[r2SCAN meta-GGA] tetragonal Ti₂Rh in No. 139: density = 7.23 g/cm^3, energy of cohesion = 5.60 eV/atom, D(EF) = 0.40 per eV per atom; vs experimental value: Ti2Rh (phase not stated): density = 6.76 g/cm³
[r2SCAN meta-GGA] tetragonal LiMnNbTe₄ in No. 82: density = 4.51 g/cm^3, energy of cohesion = 3.39 eV/atom
[r2SCAN+rVV10] cubic lanthanum nitride (LaN) in No. 225: density = 6.86 g/cm^3, energy of cohesion = 6.10 eV/atom; vs experimental value: LaN (cubic, Fm-3m): density = 6.73 g/cm³ (298 K)
[r2SCAN meta-GGA] trigonal Li₂AgLuCl₆ in No. 149: density = 3.79 g/cm^3, energy of cohesion = 3.76 eV/atom
[r2SCAN+rVV10] Lu2MgSe4 in Fd-3m: density = 6.18 g/cm^3, formation energy ΔEcp relative to the most competing phases = -2 meV atom⁻¹, energy of cohesion = 5.03 eV/atom
[r2SCAN meta-GGA] monoclinic Mg₂TaWN₅ in No. 8: density = 7.93 g/cm^3, formation energy ΔEcp relative to the most competing phases = 173 meV atom⁻¹, energy of cohesion = 5.74 eV/atom
[r2SCAN meta-GGA] rhombohedral La₂Ti₂Ta₂N₅ in No. 166: density = 9.36 g/cm^3, formation energy ΔEcp relative to the most competing phases = 104 meV atom⁻¹, energy of cohesion = 6.63 eV/atom, D(EF) = 0.31 per eV per atom
[r2SCAN meta-GGA] tetragonal KPd₂P₂ in No. 139: density = 5.95 g/cm^3, formation energy ΔEcp relative to the most competing phases = 87 meV atom⁻¹, energy of cohesion = 3.65 eV/atom, D(EF) = 0.45 per eV per atom
[r2SCAN+rVV10] rhombohedral magnesium perchlorate (Mg(ClO₄)₂) in No. 148: density = 2.62 g/cm^3, formation energy ΔEcp relative to the most competing phases = 65 meV atom⁻¹, energy of cohesion = 3.07 eV/atom; vs experimental value: Mg(ClO4)2 (P21/c): density = 2.6 g/cm³ (given as specific gravity)
[r2SCAN meta-GGA] trigonal SrCd₂As₂ in No. 164: density = 5.94 g/cm^3, formation energy ΔEcp relative to the most competing phases = -92 meV atom⁻¹, energy of cohesion = 2.72 eV/atom
[r2SCAN+U] rhombohedral Bi₃InO₆ in No. 146: density = 9.02 g/cm^3
[r2SCAN+rVV10] triclinic Na₂Bi₂Al₃F₁₇ in No. 2, without spin polarization: density = 4.92 g/cm^3, energy of cohesion = 4.72 eV/atom
[r2SCAN meta-GGA] triclinic V₅O₄(PO₄)₂ in No. 2: density = 4.20 g/cm^3, formation energy ΔEcp relative to the most competing phases = 46 meV atom⁻¹, energy of cohesion = 5.91 eV/atom
[DFT (PBE)] copper (Cu): density = 8.83 g/cm^3, formation energy ΔEcp relative to the most competing phases = -1 meV atom⁻¹, energy of cohesion = 3.52 eV/atom, D(EF) = 0.31 per eV per atom; vs experimental value: density = 8.94 g/cm³ (ccp, 293 K), cohesive energy = 337.4 kJ/mol (fcc, heat of sublimation)
[r2SCAN+U] monoclinic Cr₃V₂O₁₀ in No. 4: density = 4.72 g/cm^3, formation energy ΔEcp relative to the most competing phases = 33 meV atom⁻¹
[r2SCAN+rVV10] tetragonal PbInO₂Cl in No. 99: density = 6.41 g/cm^3, formation energy ΔEcp relative to the most competing phases = 85 meV atom⁻¹, energy of cohesion = 4.14 eV/atom
[r2SCAN meta-GGA] monoclinic Cr₃Te₄: density = 6.31 g/cm^3, formation energy ΔEcp relative to the most competing phases = -14 meV atom⁻¹, energy of cohesion = 3.25 eV/atom, D(EF) = 0.32 per eV per atom
[r2SCAN+rVV10] orthorhombic RbLiAu₂Te₂ in No. 67: density = 6.80 g/cm^3, formation energy ΔEcp relative to the most competing phases = 24 meV atom⁻¹, energy of cohesion = 3.14 eV/atom
[r2SCAN meta-GGA] orthorhombic Rb₂NiP₂ in No. 63: density = 3.60 g/cm^3, formation energy ΔEcp relative to the most competing phases = -40 meV atom⁻¹, energy of cohesion = 3.15 eV/atom
[r2SCAN+U] tetragonal niobium oxyphosphate (NbO(PO₄)) in No. 85: density = 4.00 g/cm^3
[r2SCAN meta-GGA] orthorhombic palladium(II) fluoride (PdF₂) in No. 61: density = 5.56 g/cm^3, formation energy ΔEcp relative to the most competing phases = 39 meV atom⁻¹, energy of cohesion = 3.33 eV/atom; vs experimental value: PdF2 (phase not stated): density = 5.76 g/cm³, cohesive energy = 3.46 eV per atom (heats of formation)
[r2SCAN meta-GGA] cubic NaSrCdBi in No. 216: density = 5.77 g/cm^3, formation energy ΔEcp relative to the most competing phases = 134 meV atom⁻¹, energy of cohesion = 2.12 eV/atom
[r2SCAN+rVV10] orthorhombic Li₂Ba₂ZnAs₄ in No. 72: density = 5.13 g/cm^3, formation energy ΔEcp relative to the most competing phases = 44 meV atom⁻¹, energy of cohesion = 3.34 eV/atom
[r2SCAN meta-GGA] tetragonal EuNiIr in No. 91: density = 13.13 g/cm^3, formation energy ΔEcp relative to the most competing phases = -26 meV atom⁻¹, energy of cohesion = 5.09 eV/atom, D(EF) = 1.22 per eV per atom
[DFT (PBE)] tetragonal Li₂SrTe₂ in No. 139: density = 4.39 g/cm^3, formation energy ΔEcp relative to the most competing phases = 91 meV atom⁻¹, energy of cohesion = 3.17 eV/atom
[r2SCAN meta-GGA] tetragonal Zn₂SiTe₄ in No. 82: density = 5.34 g/cm^3, formation energy ΔEcp relative to the most competing phases = 21 meV atom⁻¹, energy of cohesion = 2.73 eV/atom
[DFT (PBE)] tetragonal Zr₂Ni₂Sn in No. 127: density = 8.00 g/cm^3, formation energy ΔEcp relative to the most competing phases = 23 meV atom⁻¹, energy of cohesion = 5.60 eV/atom, D(EF) = 0.54 per eV per atom
[r2SCAN+U+rVV10] orthorhombic CoWCl₅ in No. 67: density = 3.83 g/cm^3
[r2SCAN meta-GGA] Rh6IrB3 in Cmc21: density = 12.00 g/cm^3, formation energy ΔEcp relative to the most competing phases = 44 meV atom⁻¹, energy of cohesion = 6.07 eV/atom, D(EF) = 0.94 per eV per atom
[r2SCAN+U] rhombohedral Mn₅O₈ in No. 148: density = 4.83 g/cm^3, formation energy ΔEcp relative to the most competing phases = 24 meV atom⁻¹; vs experimental value: Mn5O8 (monoclinic, C2/m): density = 4.85 g/cm³ (293 K)
[r2SCAN meta-GGA] cubic LuMg₃ in No. 221: density = 4.25 g/cm^3, formation energy ΔEcp relative to the most competing phases = 23 meV atom⁻¹, energy of cohesion = 2.38 eV/atom, D(EF) = 0.71 per eV per atom
[r2SCAN meta-GGA] trigonal CaPt(CN)₂ in No. 164: density = 6.40 g/cm^3, formation energy ΔEcp relative to the most competing phases = 514 meV atom⁻¹, energy of cohesion = 5.60 eV/atom, D(EF) = 0.14 per eV per atom